DFT results

Y4PdTeSe2 (P2/m)
functional: r2SCAN+rVV10
formation energy: -1.59 eV atom⁻¹

Zr2V4Fe3C3 (C2/c, #15)
functional: r2SCAN
formation energy: -0.48 eV atom⁻¹

Sc3Zn2Al2 (C2/m, #12)
functional: r2SCAN
formation energy: -0.40 eV atom⁻¹

Li4Ce3Ge4 (Immm)
functional: r2SCAN
formation energy: -0.72 eV atom⁻¹